Calculated properties

With PBEsol, we obtain for the (0 1 0) face of C5 Nb2 Ta3 in #71 (4.4 Å thick) a surface energy γ of 1.9 J m⁻².

Calculations on the (001) surface of SrPd5Bi2 in Immm (5.7 Å film) with r²SCAN+SOC (remark: doubtful: it includes the strain energy of another functional's geometry) yield a surface energy γ of 0.9 J m⁻².

With LDA, we obtain for the (1 1 0) face of CaIrO3-type MgGeO3 (10.8 Å thick) (remark: doubtful: it includes the strain energy of another functional's geometry) a surface energy γ of 1.9 J m⁻².

With PBEsol, we obtain for the (100) surface of CdSnZn2Te4 in C2/m (6.8 Å film) a surface energy γ of 0.4 J m⁻².